Simulation summary

Zn3V2O8 (P-1) | r²SCAN+U | incompressibility 77 GPa; vs experiment: Zn3V2O8 (Cmce): bulk modulus = 120 GPa (298 K, X-ray diffraction)
1T-RhTe2 (P-3m1) | vdW-DF3-opt2 | ρ 8.25 g/cm³ | formation energy ΔE_cp relative to the most competing phases 27 meV per atom | density of states at the Fermi level 0.56 per eV per atom; vs experiment: density = 8.26 g/cm³ (X-ray density)
InAlSb2 (I-42d) | r²SCAN+rVV10 | volume 31.7 Å³/atom
ZrFe3Si2 (C2/m), (201) surface | r2SCAN meta-GGA | surface formation energy 2.01 J/m2
orthorhombic Ba3Pd6In5 (Immm, orthorhombic) | r2SCAN meta-GGA | modulus of rigidity (G) 17 GPa | Young's modulus (Y) 46 GPa
orthorhombic Ba5Zn6 (Cmmm, orthorhombic) | r²SCAN+rVV10 | volume 32.3 Å³/atom
orthorhombic Sr2Cu5Al5 (Cmmm, orthorhombic), (130) slab | r2SCAN meta-GGA | surface formation energy 1.18 J/m2
orthorhombic AlF3 (Cmcm, orthorhombic) | r2SCAN meta-GGA | ρ 2.86 g/cm³ | formation energy ΔE_cp relative to the most competing phases 8 meV per atom | cohesive energy E_c 5.42 eV per atom; vs experiment: AlF3 (R-3c): density = 3.18 g/cm³, cohesive energy = 2067.5 kJ/mol (298.15 K, enthalpy of atomisation at 298 K)